Calculated properties

r²SCAN ΔSCF on r²SCAN+rVV10 geometries gives a C atom (in C12H13Ru; bonded to 2 H and 2 C; one of 2 alike) of reacted (benzene)(1,3-cyclohexadiene)ruthenium (split into C12H13Ru (on Al and Ru) and H (on Ru)) on bare RuAl (110) substrate (θ = 1.00 nm⁻²) (remark: not checked against measurements; other products may be lower; the hole is probably overscreened in this small cell; a charge-transfer final state, so the main line may lie higher) a core-level C 1s binding-energy shift (relative to C bonded to 2 H and 2 C in gaseous Ru(C6H6)(chd), after adding the adsorbate-free surface's work function) of 0.26 eV and a final-state (screening) part of the C 1s shift (relative to C bonded to 2 H and 2 C in gaseous Ru(C6H6)(chd), after adding the adsorbate-free surface's work function) of -1.54 eV.
r²SCAN ΔSCF on r²SCAN+rVV10 geometries gives a C atom (in a molecule with no bond to the surface; bonded to 2 H, N and C; one of 4 alike) of intact adsorbed SiH2(NEt2)2 on amorphous SiO<sub>2</sub> with a surface Si-CH<sub>3</sub> density of 4.1 nm⁻² (θ = 0.69 nm⁻²) (remark: not checked against measurements; one small patch, and a learned potential made the glass) a core-level C 1s binding-energy shift (relative to C bonded to 2 H, N and C in gaseous SiH2(NEt2)2) of -1.12 eV, an initial-state part of the C 1s shift (relative to C bonded to 2 H, N and C in gaseous SiH2(NEt2)2) of -0.26 eV and a final-state (screening) part of the C 1s shift (relative to C bonded to 2 H, N and C in gaseous SiH2(NEt2)2) of -0.86 eV.
PBEsol ΔSCF on r²SCAN+rVV10 geometries gives a C atom (in C9H17N2O3Zr; bonded to 3 H and N; one of 4 alike) of the adsorbed product of the step O-Zr(C5H5)(NMe2)2* + O3 → O-Zr(NMe2)2(C5H5O3)* (earlier: ZrCp(NMe2)3 binds at O-H and loses NMe2 as HNMe2) on hydroxylated monoclinic ZrO2(-111), with 4.5 bridging OH per nm² (coverage 0.75 per nm²) (remark: not checked against measurements; the product may have lower forms) a core-level C 1s binding-energy shift (relative to C bonded to 3 H and N in gaseous ZrCp(NMe2)3) of -0.96 eV.
r²SCAN ΔSCF on r²SCAN+rVV10 geometries gives a C atom (in C4H11NSi; bonded to 3 H and N; C-N 1.50 Å) of reacted SiMe3(NMe2) (split into C4H11NSi (on N and Si), H (on N) and CH3 (on Si)) on bare β-Si<sub>3</sub>N<sub>4</sub> (0001) surface (θ = 0.67 nm⁻²) (remark: not checked against measurements; the surface is metastable, as it has a lower form; other products may be lower) a core-level C 1s binding-energy shift (relative to C bonded to 3 H and N in gaseous SiMe3(NMe2)) of 1.41 eV, an initial-state part of the C 1s shift (relative to C bonded to 3 H and N in gaseous SiMe3(NMe2)) of 2.64 eV and a final-state (screening) part of the C 1s shift (relative to C bonded to 3 H and N in gaseous SiMe3(NMe2)) of -1.23 eV.
HSE06 ΔSCF on r²SCAN+rVV10 geometries predicts that a C atom (in C9H21O3Ti; bonded to 3 H and C; one of 6 alike) of the adsorbed product of the step O-H* + Ti(OiPr)4 → O-Ti(OiPr)3* + iPrOH on hydroxylated anatase TiO<sub>2</sub>(001) slab with 4.7 terminally bound OH per nm² of surface (θ = 0.78 nm⁻²) (remark: not checked against measurements; the real surface's full reconstruction is left out; the product may have lower forms) has a core-level C 1s binding-energy shift (relative to C bonded to 3 H and C in gaseous Ti(OiPr)4) of -0.47 eV.
r²SCAN ΔSCF on r²SCAN+rVV10 geometries predicts that a C atom (bonded to 3 H and Pt; C-Pt 2.11 Å) of intact adsorbed Pt(MeCp)Me3 on bare NiSi(010), in the setting Pnma, whose b is the shortest axis (coverage 0.89 per nm²) (remark: not checked against measurements; the thin slab distorts; the surface is metastable, as it has a lower form; partly dissociated, with a bond stretched by over 18%; at best metastable, as a reacted form is lower; a charge-transfer final state, so the main line may lie higher) has a core-level C 1s binding-energy shift (relative to C bonded to 3 H and Pt in gaseous Pt(MeCp)Me3, after adding the adsorbate-free surface's work function) of -1.45 eV and a final-state (screening) part of the C 1s shift (relative to C bonded to 3 H and Pt in gaseous Pt(MeCp)Me3, after adding the adsorbate-free surface's work function) of -1.97 eV.
RPBE ΔSCF on r²SCAN+rVV10 geometries predicts that a C atom (in CH3O3S, which has no bond to the surface; bonded to 3 H and S) of reacted MeSO3H (split into CH3O3S (with no bond to the surface) and H (on O)) on TiN(111), with a full layer of O in the places of the next N, and H on one O in three (coverage 1.08 per nm²) (remark: not checked against measurements; an idealized termination; other products may be lower; the hole is probably overscreened in this small cell; a charge-transfer final state, so the main line may lie higher) has a core-level C 1s binding-energy shift (relative to C bonded to 3 H and S in gaseous MeSO3H, after adding the adsorbate-free surface's work function) of -2.31 eV.
RPBE ΔSCF on r²SCAN+rVV10 geometries predicts that a C atom (in C6H6Mo; bonded to H, 2 C and Mo; one of 6 alike) of reacted Mo(C6H6)2 (split into C6H6Mo (on Mo and O) and C6H6 (with no bond to the surface)) on Mo(110) with one threefold-site O atom per two top-layer Mo atoms (2×1 periodicity) (θ = 0.89 nm⁻²) (remark: not checked against measurements; other products may be lower) has a core-level C 1s binding-energy shift (relative to C bonded to H, 2 C and Mo in gaseous Mo(C6H6)2, after adding the adsorbate-free surface's work function) of -0.36 eV.